the silver molybdenum fluoride AgMoF₆ [P-1, #2] was studied in r2SCAN+U, where its mean net atomic charge of Ag from Bader analysis equals 0.89 e, its mean net atomic charge of Mo from Bader analysis equals 2.98 e and its mean net atomic charge of F from Bader analysis equals -0.65 e.